DFT results

crystal  case  method  remark  result
clean (110) surface of tungsten  (cyclopentadienyl)tris(dimethylamido)hafnium adsorbed on a full inhibitor layer of trimethylamine (bound by NMe3 → C3H8N* + ½ H2; 3.4 per nm²), less one molecule per cell,, 1.48 nm² cell, gas at 10 Pa  transition-state theory on rev-vdW-DF2//r2SCAN+rVV10  not checked against measurements; with estimated vibrations  log10 of the equilibrium fractional coverage of the molecular (non-dissociated) precursor state at 250 °C, ignoring its reactions -7.2
amorphous Si$_3$N$_4$ surface with 4.3 NH$_2$ nm⁻² and 4.3 NH nm⁻²  bis(2,4-dimethylpentadienyl)ruthenium adsorbed on a full inhibitor layer of acetic acid (bound by AcOH + NH2* → C2H3O2* + NH3; 4.3 per nm²), less one molecule per cell,, 1.16 nm² cell, gas at 10 Pa  transition-state theory on optB88-vdW//r2SCAN+rVV10  not checked against measurements; one patch of a glass that a learned potential made; the slab has a lower form; with estimated vibrations  log10 of the equilibrium fractional coverage of the molecular (non-dissociated) precursor state at 250 °C, ignoring its reactions -5.5
amorphous SiO2 with 4.1 OH per nm²  tetrakis(dimethylamido)zirconium adsorbed on a full inhibitor layer of (dimethylamino)trimethylsilane (bound by SiMe3(NMe2) + H* → SiC3H9* + C2H7N; 2.8 per nm²), 1.45 nm² cell, gas at 10 Pa  transition-state theory on rev-vdW-DF2//r2SCAN+rVV10  not checked against measurements; one patch of a glass that a learned potential made; the slab has a lower form; with estimated vibrations  log10 of the equilibrium fractional coverage of the molecular (non-dissociated) precursor state at 250 °C, ignoring its reactions -10.1
Cu$_2$O(100) with 5.6 bridging OH per 100 Å² (model for the native oxide on copper)  bis(tert-butylimido)bis(dimethylamido)molybdenum adsorbed, 1.43 nm² cell, gas at 10 Pa  transition-state theory on rev-vdW-DF2//r2SCAN+rVV10  not checked against measurements  log10 of the equilibrium fractional coverage of the molecular (non-dissociated) precursor state at 250 °C, ignoring its reactions -7.8
clean TiN(100) surface  tetrakis(dimethylamido)hafnium adsorbed on a full inhibitor layer of butanethiol (bound by BuSH → C4H9S* + ½ H2; 5.6 per nm²), less one molecule per cell,, 1.78 nm² cell, gas at 10 Pa  transition-state theory on rev-vdW-DF2//r2SCAN+rVV10  not checked against measurements; its electronic state is in doubt; the reference layer relaxed to a lower form; with estimated vibrations  log10 of the equilibrium fractional coverage of the molecular (non-dissociated) precursor state at 250 °C, ignoring its reactions -10.9
clean (0001) surface of ruthenium  HfI4 adsorbed on a full inhibitor layer of butylphosphonic acid (bound by BuPO3H2 → PC4H10O3* + ½ H2; 5.7 per nm²), 1.57 nm² cell, gas at 10 Pa  transition-state theory on optB88-vdW//r2SCAN+rVV10  not checked against measurements; the reference layer relaxed to a lower form; with estimated vibrations  log10 of the equilibrium fractional coverage of the molecular (non-dissociated) precursor state at 250 °C, ignoring its reactions -7.0
clean (110) surface of molybdenum  bis(ethylcyclopentadienyl)ruthenium adsorbed on a full inhibitor layer of (dimethylamino)trimethylsilane (bound by SiMe3(NMe2) → SiC5H14N* + ½ H2; 2.0 per nm²), less one molecule per cell,, 1.54 nm² cell, gas at 10 Pa  transition-state theory on r2SCAN+rVV10  not checked against measurements; with estimated vibrations  log10 of the equilibrium fractional coverage of the molecular (non-dissociated) precursor state at 250 °C, ignoring its reactions 0.0
amorphous Al$_2$O$_3$ surface with an OH density of 7.2 nm⁻²  MoO2Cl2 adsorbed on a full inhibitor layer of butyl(dimethylamino)dimethylsilane (bound by SiMe2(nBu)(NMe2) + H* → SiC6H15* + C2H7N; 2.7 per nm²), less one molecule per cell,, 1.11 nm² cell, gas at 10 Pa  transition-state theory on HSE06-D3(BJ)//r2SCAN+rVV10  not checked against measurements; one patch of a glass that a learned potential made; the reference layer relaxed to a lower form; the slab has a lower form; with estimated vibrations  log10 of the equilibrium fractional coverage of the molecular (non-dissociated) precursor state at 400 °C, ignoring its reactions -5.6
Si(100)-(2×1), with one H on each dimer atom  SiCl4 adsorbed, 1.18 nm² cell, gas at 10 Pa  transition-state theory on optB88-vdW//r2SCAN+rVV10  not checked against measurements  log10 of the equilibrium fractional coverage of the molecular (non-dissociated) precursor state at 250 °C, ignoring its reactions -8.4
clean (111) surface of copper  tetrakis(dimethylamido)hafnium adsorbed on a full inhibitor layer of hexanethiol (bound by HexSH → C6H13S* + ½ H2; 6.1 per nm²), less one molecule per cell,, 1.48 nm² cell, gas at 10 Pa  transition-state theory on rev-vdW-DF2//r2SCAN+rVV10  not checked against measurements; with estimated vibrations  log10 of the equilibrium fractional coverage of the molecular (non-dissociated) precursor state at 250 °C, ignoring its reactions -11.1
amorphous TiO2 with 4.1 OH per nm²  H2O adsorbed on a full inhibitor layer of acetic acid (bound by AcOH + OH* → C2H3O2* + H2O; 4.1 per nm²), 1.46 nm² cell, gas at 10 Pa  transition-state theory on HSE06-D3(BJ)//r2SCAN+rVV10  r2SCAN+rVV10 missed its lab check on layers' densities and losses; includes a rearrangement of the surface; one patch of a glass that a learned potential made  log10 of the equilibrium fractional coverage of the molecular (non-dissociated) precursor state at 250 °C, ignoring its reactions -6.9
amorphous HfO$_2$ surface with an OH density of 6.7 nm⁻²  tetrakis(tert-butoxo)hafnium adsorbed on a full inhibitor layer of acetylacetone (enol) (bound by Hacac + OH* → C5H7O2* + H2O; 3.3 per nm²), 1.19 nm² cell, gas at 10 Pa  transition-state theory on optB88-vdW//r2SCAN+rVV10  not checked against measurements; crowded by its periodic images; one patch of a glass that a learned potential made; with estimated vibrations  log10 of the equilibrium fractional coverage of the molecular (non-dissociated) precursor state at 250 °C, ignoring its reactions -3.8
non-crystalline RuO$_2$ skin on Ru(0001) carrying 3.8 OH groups per nm² (native oxide of ruthenium, modelled)  (dimethylamino)trimethylsilane adsorbed, 1.57 nm² cell, gas at 10 Pa  transition-state theory on rev-vdW-DF2//r2SCAN+rVV10  not checked against measurements; includes a change of the surface's moments; includes a rearrangement of the surface; its electronic state is in doubt; one patch of a glass that a learned potential made  log10 of the equilibrium fractional coverage of the molecular (non-dissociated) precursor state at 250 °C, ignoring its reactions -4.3
hydroxylated monoclinic ZrO$_2$(-111) with 4.5 bridging OH nm⁻²  MoCl5 adsorbed on a full inhibitor layer of (dimethylamino)trimethylsilane (bound by SiMe3(NMe2) + H* → SiC3H9* + C2H7N; 3.0 per nm²), less one molecule per cell,, 1.33 nm² cell, gas at 10 Pa  transition-state theory on rev-vdW-DF2//r2SCAN+rVV10  not checked against measurements; with estimated vibrations  log10 of the equilibrium fractional coverage of the molecular (non-dissociated) precursor state at 400 °C, ignoring its reactions -2.1
clean (0001) surface of cobalt  bis(ethylcyclopentadienyl)ruthenium adsorbed on a full inhibitor layer of ethanol (bound by EtOH → C2H5O* + ½ H2; 5.4 per nm²), less one molecule per cell,, 1.47 nm² cell, gas at 10 Pa  transition-state theory on rev-vdW-DF2//r2SCAN+rVV10  not checked against measurements; the reference layer relaxed to a lower form; with estimated vibrations  log10 of the equilibrium fractional coverage of the molecular (non-dissociated) precursor state at 250 °C, ignoring its reactions -10.6